Within r²SCAN + spin-orbit coupling, HfZrMnRu (space group P4mm) is found to have a magnetic anisotropy energy (MAE) of -0.060 meV per magnetic atom.